First-principles data

formula; case; functional; remark; result
MoS₂ monolayer on a polar α-In₂Se₃ monolayer; √7×√7 on 2×2 cells, rotated by 19°, the polar layer strained to fit, the polar layer's dipole towards MoS2, which lies on its fourfold side; r2SCAN+rVV10; not checked against measurements; "E_b 13.99 meV/Å²; vertical distance between the nearest atomic planes of adjacent layers 3.380 Å; ΔV (vacuum above minus vacuum below) 1.231 V; electron transfer to MoS₂ from the polar layer 0.96 ×10¹² cm⁻²"
Pd_4/TiN(100) (clean surface); lowest form found, unreacted with the surface; r2SCAN+rVV10; "this method missed its lab check; this method wrongly makes the bulk metal magnetic"; formation energy per atom relative to the bulk metal 0.96 eV
the gas-phase oxidative addition CoCp(CO) + HI → CoHCpI(CO); -; PBE0-D3(BJ)//ωB97X-D3(BJ); the same calculation in ωB97M-V missed its lab check on transition metals' reaction enthalpies; heat of reaction ΔH at 298 K -86.8 kJ/mol
amorphous-phase InGaZnO₄; "O atom (bonded to 1 Ga and 2 Zn; 3.84 Å from the defect) at an O vacancy holding two H (charge +2; as one H on metal and a hydroxyl; the missing O was bonded to 2 In and 1 Zn; nearest metals In at 2.0 Å, In at 2.3 Å, Zn at 2.7 Å, Ga at 3.4 Å and Ga at 3.6 Å)"; r²SCAN; "not checked against measurements; a learned potential made the glass; the structure isn't a minimum in HSE06; without the cell's charged background, about 0.2 eV higher per unit of positive charge; with the core hole its sign may differ"; "initial-state O 1s core-level binding energy shift relative to the O average in the defect-free film 0.47 eV; O 1s BE shift (initial state only, same atom, defective minus pristine) 0.23 eV"
the gas-phase dissociation AlFBr⁺ → AlF⁺ + Br; -; ωB97M-V//ωB97X-D3(BJ); not checked against measurements; dissociation energy (T = 0 K) 3.78 eV
amorphous indium gallium zinc oxide with an atomic ratio of In:Ga:Zn = 4:1:1; "In atom (bonded to 6 O; 3.54 Å from the defect) at an O vacancy holding one H (charge +1; as H on metal; the missing O was bonded to 2 In and 1 Ga; nearest metals In at 2.0 Å, In at 2.2 Å, Ga at 2.9 Å, In at 3.3 Å and In at 3.9 Å)"; r²SCAN; "such values missed their lab check, which had only other elements; a learned potential made the glass; includes a lasting rearrangement of the glass; the sign means little, as η is near 1"; "QCC C_Q for In-115 217 MHz; asymmetry parameter η of the electric field gradient tensor 0.92"
amorphous In-Ga-Zn oxide (In:Ga:Zn = 1:2:1); O atom (bonded to 2 Ga and 1 Zn at 1.82 to 1.99 Å), defect-free, quenched sample 2; r2SCAN with semicore states; "such values missed their lab check; a learned potential made the glass"; ¹⁷O quadrupolar coupling constant C_Q 5.39 MHz
reaction CH₃C(O)CHC(CH₂)O* + O* → CH₂C(O)CHC(CH₂)O* + OH* on the Pt(111) surface; -; optB88-vdW//rev-vdW-DF2; "the same calculation in rev-vdW-DF2 missed its lab check; the barrier may be too low, as DFT didn't follow the whole path"; transition-state energy relative to the separately adsorbed reactants 1.00 eV
adlayer of Me-amd on Si-terminated CoSi2(111); 1.49 nm² cell, Me-amd: N,N'-dimethylacetamidinate; RPBE//rev-vdW-DF2; "not checked against measurements; at best metastable in rev-vdW-DF2; a forced packing, past saturation"; adsorbate formation energy, averaged over all adsorbates at 4.7/nm², with respect to CH₄(g), NH₃(g) and H₂(g) 7.02 eV
isolated neutral Se–Kr atom pair; lowest electronic state found, head-on collision, by centre-of-mass energy; scalar-relativistic ωB97M-V; not checked against measurements; "turning-point distance for a collision energy of 1 eV 2.431 Å; turning-point distance for a collision energy of 3 eV 1.984 Å; turning-point distance for a collision energy of 10 eV 1.682 Å; turning-point distance for a collision energy of 30 eV 1.415 Å; turning-point distance for a collision energy of 100 eV 1.115 Å; turning-point distance for a collision energy of 300 eV 0.847 Å"
clean ruthenium (0001) surface; "reaction AlCl3 → AlCl2* + Cl* at a full inhibitor layer of aniline (bound by aniline → C6H6N* + ½ H2; 1.9 per nm²), 1.57 nm² cell, gas at 10 Pa"; transition-state theory on r2SCAN+rVV10; "not checked against measurements; an unconfirmed saddle; with estimated vibrations"; "Arrhenius activation energy of the reaction from the adsorbed state at 250 °C 0.20 eV; log10(ν / s⁻¹) of the reaction out of the adsorbed state at 250 °C 13.1; log10[k(250 °C)/s⁻¹] for the adsorbed precursor state reacting 11.1; lg(k_rev/s⁻¹), T = 250 °C 0.6; log10 of the reactive uptake coefficient at 250 °C 0.0"
antipolar orthorhombic Pbca HfO₂ with a dysprosium cation fraction of 6.25% and a compensating oxygen-vacancy concentration of 1.56% of O sites; stress-free, one quasi-random Hf30Dy2O63 cell; PBEsol; not checked against measurements; energy difference from the polar Pca2_1 phase, E − E(Pca2_1) -11.1 meV per formula unit